DFT results

| compound | symmetry | method | result |
|---|---|---|---|
| α-tellurium(IV) oxide | - | r2SCAN meta-GGA | Frohlich coupling (hole) 3.8; Frohlich coupling (electron) 2.5 |
| alpha-rhombohedral elemental boron | - | r2SCAN meta-GGA | Frohlich coupling (hole) 0.012; Frohlich coupling (electron) 0.018 |
| PbTi3O7 | P21/m | r2SCAN meta-GGA | Frohlich coupling (hole) 3.8 |
| 2H-MoSe2 | P63/mmc | r2SCAN meta-GGA | Frohlich coupling (hole) 0.031; Frohlich coupling (electron) 0.025 |
| AgAsS2 | R-3 | r2SCAN meta-GGA | Frohlich coupling (hole) 1.5; Frohlich coupling (electron) 1.7 |
| BGa7N8 | Cm, monoclinic | r2SCAN meta-GGA | Frohlich coupling (hole) 1.3; Frohlich coupling (electron) 0.51 |
| IrSb2 | P21/c, monoclinic | r2SCAN meta-GGA | Frohlich coupling (hole) 0.19; Frohlich coupling (electron) 0.31 |
| ordered Mg0.125Zn0.875Se | F-43m, cubic | r2SCAN meta-GGA | Frohlich coupling (hole) 0.95; Frohlich coupling (electron) 0.41 |
| SbSiTe3 | R-3 | r2SCAN meta-GGA | Frohlich coupling (hole) 0.89; Frohlich coupling (electron) 0.34 |
| AgCdCuSe4Si | I-4, tetragonal | r2SCAN meta-GGA | Frohlich coupling (hole) 0.68; Frohlich coupling (electron) 0.28 |
| Ba3NaNbO6 | R-3c, rhombohedral | r2SCAN meta-GGA | Frohlich coupling (hole) 6.6; Frohlich coupling (electron) 3.3 |
| CuAl5Se8 | C2 | r2SCAN meta-GGA | Frohlich coupling (hole) 1.3; Frohlich coupling (electron) 0.49 |